| formula | functional | remark | longitudinal speed of sound in a polycrystal [km/s] | transverse speed of sound in a polycrystal [km/s] | elastic Debye temperature [K] |
|---|---|---|---|---|---|
| Cu3Au-type MnZn3 | SevenNet-l3i5 (machine-learned potential) | not the ground state | 4.239 | 1.829 | 255.2 |